gaseous SiFBr3⁺ (doublet, cation of: tribromofluorosilane) was studied in ωB97X-D3(BJ), where its largest Br-Si-F angle equals 116 degrees.